{"formula": "CaNi2Ge2", "sg": "I4/mmm", "xc": "DFT-r2SCAN", "mean interband ε2 from 800 to 2500 nm": 21}
{"formula": "Au2 Cl6 Se1", "sg": "C2/c, no. 15", "xc": "r²SCAN+rVV10", "volume [Å³/atom]": 25.9}